| Crystal | Space group | System | Functional | Remark | Calculated band gap E_g [eV] |
|---|---|---|---|---|---|
| orthorhombic Cd2SnTe3 | Pmn2_1 | - | hybrid DFT (HSE06) | - | 1.85 |
| In2BiP | P-4m2 | - | SCAN0 | doubtful: the k-mesh, or the interpolation on it, may be too coarse | 0.52 |
| tetragonal NiCoZrSi2 | I-4m2 | under uniaxial strain of -1% in the [001] direction | HISS | - | 0.00 |
| TiNb5Sb2 | P-4m2 | - | HSEsol | - | 0.00 |
| CrC2 | P6/mmm | on the lattice of CrB2 | DFT-PBEsol | - | 0.00 |
| triclinic NaSe | P-1 | keeping the NaS lattice | hybrid DFT (HSE06) | - | 1.83 |
| trigonal RhNaKRbH6 | P3m1 | - | DFT-PBEsol | - | 2.96 |
| monoclinic AgLu3O6 | P2/m | - | DFT (LDA) | - | 0.87 |
| rhombohedral CrCoF6 | R-3 | - | PBEsol+DMFT | not the ground state | 3.42 |
| orthorhombic MoCr2Nb2Ta | Cmmm | - | DFT (r2SCAN) | - | 0.00 |
| Mg2In2O5 | R3m | -1.5% uniaxial strain along [0001] | DFT-PBEsol | - | 1.38 |
| trigonal ScCaNaF6 | P3 | - | hybrid DFT (HSE06) | - | 8.82 |
| orthorhombic FeMnB2 | Imm2 | - | DFT (r2SCAN) | - | 0.00 |
| rhombohedral Al2B4N5P | R3 | - | MS2 | - | 3.82 |
| Hg5Se4Te | R3m | on the lattice of Cd5Se4Te | DFT-PBEsol | - | 0.00 |
| KRb2Cu3P2 | R-3m | - | DFT-PBEsol | - | 1.31 |